[DFT (LDA)] Ni-Au-In compound Ni₂AuIn (space group I4̄m2): near-Fermi-level density of states (DOS, window half-width ≈ 0.2 eV) = 0.615 states/eV per atom, average Fermi velocity = 4.560 10⁵ m/s
[v2-sregTM] Pt-Ni-Ga compound Pt₄NiGa (space group Cmmm), (010) surface plane, 11.1 Å slab: near-Fermi-level density of states (DOS, window half-width ≈ 0.2 eV) = 0.755 states/eV per atom, degree of spin polarisation around EF = -36.94 %, largest local magnetic moment (spin contribution) = 0.886 μ_B
[DFT-PBEsol] Au3CuIn (space group Pmmn): near-Fermi-level density of states (DOS, window half-width ≈ 0.2 eV) = 0.378 states/eV per atom
[vdW-DF2] Y-Pd-In compound Y₂Pd₂In, film, in (100) orientation,, thickness ≈ 8 Å, Ge substituted for the outermost Pd: near-Fermi-level density of states (DOS, window half-width ≈ 0.2 eV) = 0.633 states/eV per atom
[hybrid DFT (HSE06)] InGaNSb (space group Pmn21): near-Fermi-level density of states (DOS, window half-width ≈ 0.2 eV) = 0.107 states/eV per atom
[rev-vdW-DF2] La-Sc-Pt-Zn compound LaScPt₂Zn (space group I4̄m2): near-Fermi-level density of states (DOS, window half-width ≈ 0.2 eV) = 0.732 states/eV per atom
[DFT (r2SCAN)] manganese cobalt silicide Mn₅Co₆Si (space group Immm), (001) surface plane, 17.8 Å slab: near-Fermi-level density of states (DOS, window half-width ≈ 0.2 eV) = 0.621 states/eV per atom, degree of spin polarisation around EF = 54.30 %, largest local magnetic moment (spin contribution) = 3.705 μ_B
[vdW-DF3-opt1] Ag-Cu compound Ag₈Cu (space group P1̄), (001) surface plane, 18.3 Å slab: near-Fermi-level density of states (DOS, window half-width ≈ 0.2 eV) = 0.281 states/eV per atom